DFT results

At the scalar-relativistic ωB97M-V level, the Br–Mo pair (neutral atoms, isolated) (lowest-energy electronic solution found, vs. two non-interacting atoms) (remark: not checked against measurements) shows an interaction energy (2.2 Å apart) of -2.874 eV.
According to transition-state theory on CCSD(T)//PBE0-D3(BJ), the gas-phase reaction CoCp(CO)2 + HF → CoF(CO)2 + CpH (remark: not checked against measurements; the saddle lies below the separated products; a ground state's spin is unsure; a large T1 diagnostic; the products need a change of spin; the barrier from the reactants' complex may be much higher) has a log10 of the rate per molecule in s⁻¹ under 100 Pa of the co-reactant (200 °C) of -15.0, a log10 of the rate per molecule in s⁻¹ under 100 Pa of the co-reactant (300 °C) of -11.9 and a log10 of the rate per molecule in s⁻¹ under 100 Pa of the co-reactant (400 °C) of -9.7.
According to one-shot HSE06 on r2SCAN+rVV10 orbitals and geometries, a free-standing (100) film of 6 cation layers cut from monoclinic (P21/c) Hf0.5Zr0.5O2 (Hf and Zr in alternate planes, in-plane lattice relaxed, with areas as cut, bare) (remark: this method missed its lab check; the k-mesh can miss a band edge) has an ionisation energy (from the bulk band edge, mean of both faces) of 8.57 eV.
At the scalar-relativistic CCSD(T) level, an isolated pair of neutral Rb and Hf atoms (lowest electronic state found, head-on collision, by centre-of-mass energy) (remark: not checked against measurements; lacks spin-orbit coupling, which matters here) shows a distance of closest approach (at 1 eV) of 2.548 Å, a distance of closest approach (at 3 eV) of 2.189 Å, a distance of closest approach (at 10 eV) of 1.829 Å, a distance of closest approach (at 30 eV) of 1.518 Å and a distance of closest approach (at 100 eV) of 1.195 Å.
According to r2SCAN, an O atom (bonded to 1 In, 1 Ga and 1 Zn; 3.30 Å from the defect) at an O vacancy (charge +2; the missing O was bonded to 2 In and 1 Zn; nearest metals Zn at 2.1 Å, In at 2.2 Å, In at 2.4 Å, Ga at 3.1 Å and Ga at 3.4 Å) in amorphous InGaZnO4 (remark: such values missed their lab check; a learned potential made the glass) has a quadrupole coupling C_Q of ¹⁷O of 6.13 MHz and a field-gradient asymmetry η of 0.72.
According to transition-state theory on r2SCAN-D4//PBE0-D3(BJ), the gas-phase reaction Ti(NMe2)3(OEt) → TiH(NMe2)3 + MeCHO (remark: not checked against measurements; the saddle lies below the separated products) has a log10 of the high-pressure rate constant in s⁻¹ (200 °C) of -11.9, a log10 of the high-pressure rate constant in s⁻¹ (300 °C) of -7.5 and a log10 of the high-pressure rate constant in s⁻¹ (400 °C) of -4.4.
At the HSE06 level, Au on Hf's site in monoclinic HfO2 (P21/c) (charge 0, spin 1/2, about C1 symmetry, nucleus: Hf with 7 O at 2.04 to 2.26 Å, 2.1 Å from the atom with the most spin) (remark: this charge is never the stable one) shows a net spin on the atom (in its Voronoi cell) of -0.007 electrons, a net s spin on the atom (in its PAW sphere) of -0.001 electrons, a net p spin on the atom (in its PAW sphere) of -0.001 electrons and a net d spin on the atom (in its PAW sphere) of -0.008 electrons.
According to HSE06 + transition-state theory with a kT/h prefactor, an O vacancy near the interface of amorphous SiO2 on amorphous InGaZnO4 (model 2) (1.8 Å into the amorphous SiO2 from interface 1, total charge 0, reaction: Si-Si + a free H atom → Si• + H-Si, or a bridge of H) (remark: one path at one site in one model; may include a change elsewhere in the stack; not checked against measurements) has a log10 of the zero-point-corrected reverse rate per second (at 125 °C) of -16.6 and a log10 of the zero-point-corrected reverse rate per second (at 400 °C) of -4.3.
At the DD-PBE0 on HSE06 geometries level, interstitial Al in wurtzite AlN (P63mc) (charge 0, spin 1/2, about Cs symmetry, nucleus: Al with 3 N at 1.85 to 2.00 Å and 6 Al at 2.30 to 2.57 Å, part of the defect, 2.3 Å from the atom with the most spin) shows a quadrupole coupling eQVzz/h of ²⁷Al of -23.5 MHz and a net spin on the atom (in its Voronoi cell) of 0.164 electrons.
At the r2SCAN-D4//ωB97X-D3(BJ) level, gas-phase dissociative attachment (e + ZnH(SiH3) → SiH3 + ZnH⁻) (remark: not checked against measurements) shows a thermochemical threshold energy at 0 K of 2.03 eV.
At the r2SCAN+rVV10 with HSE06 band edges level, a substitutional Zn impurity at the W site in 2H-tungsten diselenide (remark: a charge may not be stable) shows a transition level above valence band (+1/0) of 0.10 eV and a transition level below conduction band (+1/0) of 1.40 eV.
At the r2SCAN+rVV10 level, the reaction HfCp(NMe2)3 → Hf(C5H5)(NMe2)2* + NMe2* (HfCp(NMe2)3 = (cyclopentadienyl)tris(dimethylamido)hafnium) on Ru(0001)-(1×1)-H with H in fcc sites (lateral cell area: 1.01 nm²) (remark: this method missed its lab check on barriers; a lower path may exist; crowded by its periodic images) shows a transition-state energy (relative to the separated reactants) of 1.04 eV.
At the r2SCAN+rVV10 level, a Si atom (in C3H9OSi; bonded to O and 3 C) of reacted SiMe3(OMe) (split into C3H9OSi (on Si) and CH3 (on Si)) on bare Si(100) in the p(2×2) buckled-dimer reconstruction (adsorbate coverage of 0.85 per nm²) (remark: other products may be lower) shows a bond length Si-O of 1.66 Å, a shortest bond length Si-C of 1.86 Å, a longest bond length Si-C of 1.87 Å and a height above the adsorbate-free surface's top heavy atom of 2.4 Å.
According to optB88-vdW//rev-vdW-DF2, an adlayer of NH on Si-terminated PtSi(011) (axes b < a < c) (1.58 nm² cell) (remark: not checked against measurements; the surface itself rearranges; at best metastable in rev-vdW-DF2; lies above a mixture of thinner and denser layers in rev-vdW-DF2; may be far too high, as forms that rebuild the surface were set aside) has a mean formation energy per adsorbate (12.7 per nm², against NH3(g) and H2(g)) of 0.35 eV.
At the r2SCAN ΔSCF on r2SCAN+rVV10 geometries level, an N atom (in C6H16NSi; bonded to 2 C and Si) of reacted SiH3(NiPr2) (split into C6H16NSi (on O) and H (on Mo)) on O(2×1)/Mo(110) with threefold-hollow adsorption at θ_O = 0.5 (adsorbate coverage of 0.89 per nm²) (remark: its lab check passed, but had no case like this; other products may be lower; the hole is probably overscreened in this small cell) shows a core-level N 1s binding energy (from the Fermi level, calibrated to one measured line) of 398.34 eV.
At the r2SCAN level, an O atom (bonded to 1 In and 3 Zn; 3.77 Å from the defect) at an O vacancy holding one H (charge -1; as H on metal; the missing O was bonded to 1 In and 3 Zn; nearest metals Zn at 1.5 Å, Zn at 1.8 Å, In at 2.0 Å, Zn at 2.5 Å and Zn at 3.1 Å) in amorphous indium-zinc oxide (1:3 In:Zn) (remark: such values missed their lab check; a learned potential made the glass; it may ionize in a larger cell; metals trap two of the electrons, and in HSE06 such forms are almost never as stable as charge +1) shows a quadrupole coupling C_Q of ¹⁷O of 5.38 MHz and a field-gradient asymmetry η of 0.78.